Simulation summary

Crystal; Symmetry; Method; Result
Pt5Cu3; R-3m; DFT (r2SCAN); ρλ along the worst axis 9.65 ×10⁻¹⁶ Ω m²
PdCuZn; I4mm; DFT (r2SCAN); ρλ along the worst axis 9.08 ×10⁻¹⁶ Ω m²
Ba4Zn3; R-3m; DFT (r2SCAN); "ρλ along the worst axis 23.6 ×10⁻¹⁶ Ω m²; transport spin polarization Pt -8 %"
BaNi4P2; R-3m; DFT (r2SCAN); ρλ along the worst axis 18.0 ×10⁻¹⁶ Ω m²